Computed values

DFT-PBEsol run on LaAuO2 (space group Pnnm) (remark: doubtful) finished: hole mass (harmonic mean over directions) = 0.967 m_e
rVV10 run on C16H10ZnN4O2 (space group P-1, triclinic) finished: hole mass (harmonic mean over directions) = 2.601 m_e, shear modulus (Hill average) = 6.56 GPa, Young's modulus (Hill average) = 17.62 GPa, Poisson's ratio (Hill average) = 0.343
mBJ run on CsRbH2Cl4 (space group I422, tetragonal), under 1.5 GPa (remark: doubtful) finished: hole mass (harmonic mean over directions) = 1.971 m_e
DFT-PBEsol run on Li2CdTe2 (space group P21/m, monoclinic), under 1 GPa finished: hole mass (harmonic mean over directions) = 0.332 m_e
HLE17 run on BaSrAgP (space group F-43m) finished: hole mass (harmonic mean over directions) = 0.331 m_e, median energy of the optical transitions = 1.552 eV
rVV10 run on carbon dioxide (space group P42/mnm, tetragonal), under 1.5 GPa (remark: doubtful) finished: hole mass (harmonic mean over directions) = 2.469 m_e
revTPSS run on GeSc2Te4 (space group I-4, tetragonal) finished: hole mass (harmonic mean over directions) = 0.688 m_e
DFT (LDA) run on La2ScInO6 (space group C2/m) (remark: doubtful) finished: hole mass (harmonic mean over directions) = 1.332 m_e
mBEEF run on Mg2TaN3 (space group C2/c), -0.75% uniaxial strain along [010] finished: hole mass (harmonic mean over directions) = 0.606 m_e, energy relative to the unstrained cell = 0.331 meV/atom, uniaxial stress, positive in tension = -0.931 GPa
DFT-PBEsol run on K4CuAgSbBi (space group Cm, monoclinic) finished: hole mass (harmonic mean over directions) = 1.312 m_e
MS0 run on FeNb2S6 (space group Cm, monoclinic), under uniaxial strain of +1.6% in the [010] direction (remark: doubtful) finished: hole mass (harmonic mean over directions) = 1.942 m_e
DFT (LDA) run on molybdite (molybdic anhydride) finished: hole mass (harmonic mean over directions) = 1.620 m_e
DFT (LDA) run on C3H9ClSi (space group P21/m, monoclinic), under 8 GPa finished: hole mass (harmonic mean over directions) = 1.267 m_e
optB88-vdW run on KMgIrCl6 (space group P312) finished: hole mass (harmonic mean over directions) = 3.004 m_e
mTASK run on C2H6Zn (space group P21/c, monoclinic) (remark: doubtful) finished: hole mass (harmonic mean over directions) = 3.008 m_e
DFT-PBEsol run on CsNa2AgO2 (space group I4/mmm, tetragonal) (remark: doubtful) finished: hole mass (harmonic mean over directions) = 2.132 m_e
DFT-HSE06 run on Sr2SnF8 (space group C2/m, monoclinic) (remark: doubtful) finished: hole mass (harmonic mean over directions) = 2.469 m_e
DFT-r2SCAN run on monoclinic digallium trisulfide (space group Cc, monoclinic), +2.25% shear, axes [001] and [010] (remark: doubtful) finished: hole mass (harmonic mean over directions) = 0.880 m_e
r2SCAN+rVV10 run on indium telluride chloride (space group C2/m, monoclinic) (remark: doubtful: the cells may differ in a second way, such as a distortion that only some of them made, so their differences needn't come from the stated change) finished: hole mass (harmonic mean over directions) = 0.805 m_e
DFT-r2SCAN run on Ba3Zr2O7 (space group Immm, orthorhombic), fixed Ba3Ti2O7 cell (remark: doubtful) finished: hole mass (harmonic mean over directions) = 1.522 m_e
DFT-PBEsol run on SrPb2SnTe3S (space group Pm, monoclinic) (remark: doubtful) finished: hole mass (harmonic mean over directions) = 0.121 m_e
SCAN+rVV10 run on MgZn3Se4 (space group P-4m2, tetragonal) finished: hole mass (harmonic mean over directions) = 0.343 m_e
vdW-DF-C09 run on AuAlO2 (space group Pna21, orthorhombic) finished: hole mass (harmonic mean over directions) = 1.863 m_e
DFT-PBEsol run on Li2HgGeS2Se2 (space group Fmm2, orthorhombic), (001) plane strained biaxially by +2%, remaining dimensions unchanged (remark: doubtful) finished: hole mass (harmonic mean over directions) = 0.507 m_e